* SiO2(10-10) [P3_221] with an AlInN2(010) [Pmc2_1] [wurtzite (10-10)] overlayer: r2SCAN+rVV10 with HSE06 band edges valence offset (film less substrate) 2.41 eV, conduction offset (film less substrate) -2.94 eV
* P-3m1 MgCl2(0001) on P-3m1 HfS2(0001): r2SCAN+rVV10 with HSE06 band edges valence offset (film less substrate) -2.16 eV, conduction offset (film less substrate) 3.00 eV
* ZnS(110) [F-43m] with a SrHCl(001) [P4/nmm] overlayer: r2SCAN+rVV10 with HSE06 band edges valence offset (film less substrate) -0.426 eV, conduction offset (film less substrate) 1.21 eV
* P63cm GdInO3(11-20) on P63/mmc Sc2O2S(0001): r2SCAN+rVV10 with HSE06 band edges (remark: 4f levels left out) valence offset (film less substrate) -1.42 eV, conduction offset (film less substrate) -1.12 eV
* CdS(10-10) [P6_3mc] with a BaTiO3(100) [P4mm] overlayer: r2SCAN+rVV10 with HSE06 band edges valence offset (film less substrate) -1.44 eV, conduction offset (film less substrate) -0.349 eV
* I4/mmm Ba2ZrO4(001) on Fm-3m SrS(100): r2SCAN+rVV10 with HSE06 band edges valence offset (film less substrate) -1.36 eV, conduction offset (film less substrate) -0.165 eV
* YScO3(001) [Pnma] with a HgCdTe2(100) [P-4m2] [zincblende (110)] overlayer: r2SCAN+rVV10 with HSE06 band edges valence offset (film less substrate) 2.22 eV, conduction offset (film less substrate) -3.65 eV
* F-43m AlAs(110) on I-42d CdSnP2(110): r2SCAN+rVV10 with HSE06 band edges valence offset (film less substrate) -0.274 eV, conduction offset (film less substrate) 0.507 eV
* ScVO4(100) [I4_1/amd] with a SnO2(110) [P4_2/mnm] overlayer: r2SCAN+rVV10 with HSE06 band edges valence offset (film less substrate) 0.0715 eV, conduction offset (film less substrate) -1.22 eV
* GeO2(100) [P4_2/mnm] with an Al4CO4(010) [Cmc2_1] overlayer: r2SCAN+rVV10 with HSE06 band edges valence offset (film less substrate) 0.101 eV, conduction offset (film less substrate) 1.56 eV
* WSe2(0001) [P6_3/mmc] with a CdCl2(0001) [R-3m] overlayer: r2SCAN+rVV10 with HSE06 band edges valence offset (film less substrate) -3.70 eV, conduction offset (film less substrate) -0.250 eV
* MgSe2(100) [Pa-3] with an AgI(110) [F-43m] overlayer, lattice match 3: r2SCAN+rVV10 with HSE06 band edges valence offset (film less substrate) 0.0373 eV, conduction offset (film less substrate) -0.352 eV
* Fm-3m NaCl(100) on I41/amd ScPO4(110): r2SCAN+rVV10 with HSE06 band edges valence offset (film less substrate) 1.22 eV, conduction offset (film less substrate) 1.20 eV
* Li2Se(110) [Fm-3m] with a Mg3P2(110) [Ia-3] overlayer: r2SCAN+rVV10 with HSE06 band edges valence offset (film less substrate) 0.757 eV, conduction offset (film less substrate) -0.689 eV
* BaI2(001) [Pnma] with a CdTe(111)B [F-43m] overlayer: r2SCAN+rVV10 with HSE06 band edges valence offset (film less substrate) 1.68 eV, conduction offset (film less substrate) -0.930 eV
* SnO2(100) [P4_2/mnm] with a NaH(100) [Fm-3m] overlayer: r2SCAN+rVV10 with HSE06 band edges valence offset (film less substrate) 2.86 eV, conduction offset (film less substrate) 4.90 eV
* Immm CsO(010) on R-3m RbTmO2(10-14): r2SCAN+rVV10 with HSE06 band edges (remark: 4f levels left out) valence offset (film less substrate) 1.70 eV, conduction offset (film less substrate) -0.184 eV
* Y6WO12(01-12) [R-3] with a KCl(100) [Fm-3m] overlayer: r2SCAN+rVV10 with HSE06 band edges valence offset (film less substrate) -1.89 eV, conduction offset (film less substrate) 0.287 eV
* XeF2(101) [I4/mmm] with an Ar(100) [Fm-3m] overlayer: r2SCAN+rVV10 with HSE06 band edges valence offset (film less substrate) -2.50 eV, conduction offset (film less substrate) 4.03 eV
* BaAgSb(10-10) [P6_3/mmc] with a NaBr(100) [Fm-3m] overlayer: r2SCAN+rVV10 with HSE06 band edges valence offset (film less substrate) -3.91 eV, conduction offset (film less substrate) 1.07 eV
* InGaN2(010) [Pmc2_1] [wurtzite (10-10)] with a BiGaO3(010) [Pcca] overlayer: r2SCAN+rVV10 with HSE06 band edges valence offset (film less substrate) -0.627 eV, conduction offset (film less substrate) 0.719 eV
* SiO2(001) [I-42d] with a ZnWO4(010) [P2/c] overlayer: r2SCAN+rVV10 with HSE06 band edges valence offset (film less substrate) -0.0604 eV, conduction offset (film less substrate) -3.54 eV
* Tl2O(0001) [R-3m] with a CdS(10-10) [P6_3mc] overlayer: r2SCAN+rVV10 with HSE06 band edges valence offset (film less substrate) -0.767 eV, conduction offset (film less substrate) 0.461 eV
* BiFeO3(11-20) [R3c] with a NaMgF3(001) [Pnma] overlayer: r2SCAN+rVV10 with HSE06 band edges valence offset (film less substrate) -3.78 eV, conduction offset (film less substrate) 2.44 eV
* Zn2PN3(100) [Cmc2_1] with a GdGaO3(110) [Pnma] overlayer: r2SCAN+rVV10 with HSE06 band edges (remark: 4f levels left out) valence offset (film less substrate) -2.47 eV, conduction offset (film less substrate) -0.860 eV
* Pm-3m KZnF3(100) on Pm-3m KMnF3(100): r2SCAN+rVV10 with HSE06 band edges valence offset (film less substrate) -2.41 eV, conduction offset (film less substrate) -1.11 eV
* ZrO2(11-1) [P2_1/c] with a TaON(11-1) [P2_1/c] overlayer: r2SCAN+rVV10 with HSE06 band edges valence offset (film less substrate) 1.16 eV, conduction offset (film less substrate) -0.968 eV
* NaYS2(10-14) [R-3m] with a BiOCl(001) [P4/nmm] overlayer: r2SCAN+rVV10 with HSE06 band edges valence offset (film less substrate) -2.22 eV, conduction offset (film less substrate) -2.04 eV
* P3121 GeO2(10-10) on Cmcm Ta3N5(110): r2SCAN+rVV10 with HSE06 band edges valence offset (film less substrate) -2.44 eV, conduction offset (film less substrate) 0.754 eV
* SnSb2Te4(0001) [R-3m] with a BiI3(0001) [R-3] overlayer: r2SCAN+rVV10 with HSE06 band edges valence offset (film less substrate) -1.93 eV, conduction offset (film less substrate) -0.151 eV
* CsCuO(010) [Cmcm] with a BaF2(111) [Fm-3m] overlayer, lattice match 4: r2SCAN+rVV10 with HSE06 band edges valence offset (film less substrate) -5.14 eV, conduction offset (film less substrate) 1.51 eV
* AlF3(11-20) [R-3c] with a BeF2(10-10) [P3_121] overlayer, lattice match 2: r2SCAN+rVV10 with HSE06 band edges valence offset (film less substrate) -0.337 eV, conduction offset (film less substrate) -0.0175 eV